Calculated properties

[LDA] wurtzite Al0.83Sc0.17N with In on 16.7% of the cation sites, stress-free, one quasi-random Al32Sc8In8N48 cell, single domain (remark: not checked against measurements): C11 = 311 GPa, C12 = 142 GPa, C13 = 125 GPa, C33 = 273 GPa, C44 = 88 GPa
[LDA] wurtzite AlN doped with 16.7% Lu on the cation sites, (0001) film at 0% biaxial strain, one quasi-random Al40Lu8N48 cell, single domain (remark: not checked against measurements): C11 = 329 GPa, C12 = 146 GPa, C13 = 128 GPa, C33 = 277 GPa, C44 = 99 GPa
[PBEsol] boron- and gadolinium-codoped wurtzite AlN, with 12.5% and 12.5% of cation sites occupied, respectively, stress-free, one quasi-random Al36B6Gd6N48 cell, single domain (remark: not checked against measurements): C11 = 270 GPa, C12 = 122 GPa, C13 = 117 GPa, C33 = 256 GPa, C44 = 78 GPa
[LDA] wurtzite AlN doped with 8.33% In on the cation sites, (0001) film at +2% biaxial strain, one quasi-random Al44In4N48 cell, single domain (remark: not checked against measurements): C11 = 343 GPa, C12 = 113 GPa, C13 = 108 GPa, C33 = 305 GPa, C44 = 113 GPa
[r²SCAN+rVV10] wurtzite Al0.75Sc0.25N with Zr on 6.25% of the cation sites and compensating vacancies on 2.08% of the cation sites, (0001) film at -3% biaxial strain, one quasi-random Al32Sc12Zr3N48 cell, single domain (remark: not checked against measurements): C11 = 326 GPa, C12 = 178 GPa, C13 = 134 GPa, C33 = 269 GPa, C44 = 83 GPa
[r2SCAN] polar orthorhombic HfO2 (space group 29) with a cation-site Ce fraction of 12.5%, (001) film at +2% biaxial strain, one quasi-random Hf28Ce4O64 cell, single domain, axis 1 the long one and 3 along the polarization as counted from fluorite (remark: not checked against measurements): C11 = 180 GPa, C22 = 357 GPa, C33 = 344 GPa, C23 = 109 GPa, C13 = 48 GPa, C12 = 56 GPa
[HSE06] Nb/N co-substituted polar orthorhombic Hf0.5Zr0.5O2, Nb at 6.25% of the cation sublattice and N at 3.12% of the anion sublattice, stress-free, one quasi-random Hf15Zr15Nb2O62N2 cell, single domain, axis 1 the long one and 3 along the polarization as counted from fluorite (remark: not checked against measurements): C11 = 346 GPa, C22 = 410 GPa, C33 = 409 GPa, C23 = 131 GPa, C13 = 96 GPa, C12 = 127 GPa
[LDA] wurtzite GaN with Li on 8.33% of the cation sites and Ta on 8.33% of the cation sites, stress-free, one quasi-random Ga40Li4Ta4N48 cell, single domain (remark: not checked against measurements): C11 = 307 GPa, C12 = 131 GPa, C13 = 96 GPa, C33 = 290 GPa, C44 = 81 GPa
[r2SCAN] calcium- and hafnium-codoped wurtzite AlN, with 4.17% and 4.17% of cation sites occupied, respectively, stress-free, one quasi-random Al44Ca2Hf2N48 cell, single domain (remark: not checked against measurements): C11 = 365 GPa, C12 = 138 GPa, C13 = 113 GPa, C33 = 327 GPa, C44 = 112 GPa
[LDA] Ni-doped polar orthorhombic HfO2 (Pca2₁) with Ni on 3.12% of cation sites and charge-compensating vacancies on 1.56% of O sites, stress-free, one quasi-random Hf31NiO63 cell, single domain, axis 1 the long one and 3 along the polarization as counted from fluorite (remark: not checked against measurements): C11 = 405 GPa, C22 = 399 GPa, C33 = 394 GPa, C23 = 138 GPa, C13 = 133 GPa, C12 = 163 GPa
[r2SCAN] Al,Nb-codoped polar orthorhombic Hf0.5Zr0.5O2 (Pca2₁) with 12.5% Al and 12.5% Nb on the cation sites, stress-free, one quasi-random Hf12Zr12Al4Nb4O64 cell, single domain, axis 1 the long one and 3 along the polarization as counted from fluorite (remark: not checked against measurements): C11 = 94 GPa, C22 = 325 GPa, C33 = 286 GPa, C23 = 76 GPa, C13 = -38 GPa, C12 = 29 GPa
[LDA] Sr-doped polar orthorhombic ZrO2 (Pca2₁) with Sr on 3.12% of cation sites and charge-compensating vacancies on 1.56% of O sites, (111) film at -1% biaxial strain, one quasi-random Zr31SrO63 cell, single domain, axis 1 the long one and 3 along the polarization as counted from fluorite (remark: not checked against measurements): C11 = 400 GPa, C22 = 371 GPa, C33 = 353 GPa, C23 = 125 GPa, C13 = 134 GPa, C12 = 169 GPa
[PBEsol] polar orthorhombic (Pca21) Hf0.5Zr0.5O2 with Si on 6.25% of the cation sites, (111) film at -1% biaxial strain, one quasi-random Hf15Zr15Si2O64 cell, single domain, axis 1 the long one and 3 along the polarization as counted from fluorite (remark: not checked against measurements): C11 = 313 GPa, C22 = 373 GPa, C33 = 368 GPa, C23 = 136 GPa, C13 = 101 GPa, C12 = 133 GPa
[LDA] wurtzite AlN with Y on 50% of the cation sites, stress-free, one quasi-random Al24Y24N48 cell, single domain (remark: not checked against measurements): C11 = 212 GPa, C12 = 136 GPa, C13 = 118 GPa, C33 = 169 GPa, C44 = 76 GPa
[LDA] polar orthorhombic (space group No. 29) Hf0.5Zr0.5O2 co-substituted with Al (12.5% of cation sites) and Si (6.25% of cation sites) plus compensating O-site vacancies (3.12% of O sites), stress-free, one quasi-random Hf13Zr13Al4Si2O62 cell, single domain, axis 1 the long one and 3 along the polarization as counted from fluorite (remark: not checked against measurements): C11 = 303 GPa, C22 = 357 GPa, C33 = 374 GPa, C23 = 133 GPa, C13 = 117 GPa, C12 = 139 GPa
[r2SCAN] polar orthorhombic (Pca21) ZrO2 with Sr on 6.25% of the cation sites and compensating vacancies on 3.12% of the O sites, (111) film at -2% biaxial strain, one quasi-random Zr30Sr2O62 cell, single domain, axis 1 the long one and 3 along the polarization as counted from fluorite (remark: not checked against measurements): C11 = 351 GPa, C22 = 358 GPa, C33 = 363 GPa, C23 = 126 GPa, C13 = 122 GPa, C12 = 149 GPa